Relaxed structures from a DFT study of the reaction Al(CH3)2Cl* → Al(CH3)2* + Cl* on Al-terminated θ-CuAl2(001) precovered with 1.1 iPr-amd per nm²

They can include metastable forms and reference structures, such as a clean host or a free molecule. Learned potentials proposed many of the starting structures, and made any amorphous part.

A slab (Al80C16Cu30H34N4), relaxed in rev-vdW-DF2 with the first 60 atoms held:
164
Lattice="13.5152 0 0 0 13.5152 0 0 0 25" pbc="T T F"
Al 2.275 0.068 6
Al 5.474 0.428 6
Al 13.447 2.275 6
Al 3.131 2.635 6
Al 7.681 2.771 6
Al 10.88 3.131 6
Al 5.338 4.978 6
Al 8.537 5.338 6
Al 13.087 5.474 6
Al 2.771 5.834 6
Al 10.744 7.681 6
Al 0.428 8.041 6
Al 4.978 8.177 6
Al 8.177 8.537 6
Al 2.635 10.384 6
Al 5.834 10.744 6
Al 10.384 10.88 6
Al 0.068 11.24 6
Al 8.041 13.087 6
Al 11.24 13.447 6
Cu 0 0 7.218
Cu 9.461 1.352 7.218
Cu 5.406 2.703 7.218
Cu 1.352 4.055 7.218
Cu 10.812 5.406 7.218
Cu 6.758 6.758 7.218
Cu 2.703 8.109 7.218
Cu 12.164 9.461 7.218
Cu 8.109 10.812 7.218
Cu 4.055 12.164 7.218
Al 3.987 0.924 8.435
Al 7.186 1.284 8.435
Al 11.736 1.419 8.435
Al 1.419 1.779 8.435
Al 9.393 3.627 8.435
Al 12.591 3.987 8.435
Al 3.627 4.122 8.435
Al 6.826 4.482 8.435
Al 1.284 6.33 8.435
Al 4.482 6.69 8.435
Al 9.033 6.826 8.435
Al 12.232 7.186 8.435
Al 6.69 9.033 8.435
Al 9.889 9.393 8.435
Al 0.924 9.529 8.435
Al 4.122 9.889 8.435
Al 12.096 11.736 8.435
Al 1.779 12.096 8.435
Al 6.33 12.232 8.435
Al 9.529 12.591 8.435
Cu 0 0 9.653
Cu 9.461 1.352 9.653
Cu 5.406 2.703 9.653
Cu 1.352 4.055 9.653
Cu 10.812 5.406 9.653
Cu 6.758 6.758 9.653
Cu 2.703 8.109 9.653
Cu 12.164 9.461 9.653
Cu 8.109 10.812 9.653
Cu 4.055 12.164 9.653
Al 2.255 0.076 10.835
Al 5.458 0.427 10.816
Al 13.432 2.272 10.82
Al 3.107 2.603 10.763
Al 7.669 2.808 10.787
Al 10.866 3.131 10.824
Al 5.339 4.994 10.85
Al 8.51 5.333 10.777
Al 13.107 5.527 10.784
Al 2.812 5.832 10.78
Al 10.744 7.691 10.823
Al 8.205 8.524 10.801
Al 2.615 10.406 10.777
Al 5.823 10.712 10.782
Al 10.408 10.898 10.818
Al 0.092 11.253 10.786
Al 8.006 13.096 10.805
Al 11.235 13.438 10.802
Al 0.462 8.073 10.889
Al 4.969 8.155 10.86
Cu 0.002 0.035 12.118
Cu 9.412 1.389 12.131
Cu 5.427 2.751 12.126
Cu 1.318 4.009 12.12
Cu 10.781 5.419 12.116
Cu 6.731 6.763 12.124
Cu 8.14 10.828 12.117
Cu 2.74 8.119 12.188
Cu 12.209 9.466 12.154
Cu 3.982 12.209 12.15
Al 3.832 1.06 12.972
Al 7.118 1.182 13.029
Al 9.09 3.749 12.997
Al 12.514 3.93 12.983
Al 3.602 4.226 12.972
Al 1.062 9.902 13.029
Al 4.224 9.926 13.011
Al 11.691 1.442 13.067
Al 1.31 6.306 13.094
Al 9.003 6.833 13.101
Al 12.322 7.14 13.076
Al 6.703 9.066 13.066
Al 9.894 9.315 13.068
Al 12.106 11.759 13.098
Al 6.3 12.207 13.086
Al 9.608 12.605 13.063
Al 1.269 1.827 13.358
Al 6.566 4.65 13.412
Al 4.541 6.735 13.365
Al 1.792 12.511 13.479
H 6.954 2.886 15.083
H 0.239 3.547 15.082
H 3.736 8.409 15.19
N 1.043 1.686 15.3
N 6.071 4.712 15.306
N 4.806 6.673 15.312
H 2.927 11.26 15.302
N 1.884 13.022 15.371
H 4.54 12.972 15.84
C 0.533 2.923 15.95
H 2.437 3.958 15.916
C 1.426 0.608 15.998
H 4.661 2.484 15.974
C 6.597 3.476 15.954
C 5.367 5.643 15.969
C 4.1 7.772 16.021
H 2.262 6.63 16.136
H 5.806 9.101 16.145
C 2.641 11.97 16.107
H 12.051 2.114 16.23
H 8.584 4.306 16.216
C 5.558 2.561 16.611
C 1.626 3.751 16.634
H 0.9 10.762 16.567
H 5.988 1.552 16.7
C 3.977 12.486 16.653
C 12.754 2.776 16.759
C 7.864 3.7 16.787
H 12.277 3.765 16.843
C 2.817 7.353 16.753
C 5.046 8.676 16.819
H 2.167 8.229 16.884
H 8.334 2.726 17
H 1.202 4.714 16.955
H 4.585 11.648 17.025
C 1.81 11.119 17.074
H 4.479 9.508 17.26
H 2.399 10.24 17.371
C 1.283 0.605 17.505
H 2.071 3.268 17.517
C 5.132 5.47 17.453
H 3.876 13.212 17.472
H 5.251 2.881 17.616
H 4.206 4.896 17.608
H 5.571 8.166 17.637
H 7.684 4.199 17.75
H 2.984 6.911 17.744
H 0.329 0.122 17.768
H 12.9 2.391 17.776
H 1.275 1.611 17.921
H 5.95 4.929 17.93
H 2.081 0.047 17.994
H 5.015 6.425 17.965
H 1.514 11.634 17.994
